Calculated properties

When a free-standing HfO2 slab (parent phase: monoclinic P21/c, orientation: (-111), cation layers: 6) (bare, doped with 1 Ca for Hf and 1 O vacancy per 44 Å² cell, dopants in the second cation layer) is calculated with LDA on r2SCAN+rVV10 geometries (remark: the same calculation in r2SCAN+rVV10 missed its lab check), the segregation energy from the film's middle (negative if favorable) is -0.471 eV per Ca.